Calculated properties

compound, symmetry, case, lab value, method, computed energy band gap [eV]
BaIn2, P4/nmm, -3% uniaxial strain along [110], -, HSE06 hybrid DFT, 0.00
AlN, "Fm-3m, #225", -2% isotropic strain within the (111) plane, unstrained AlN (P63mc): band gap = 6.28 eV, HSE06@PBE, 6.08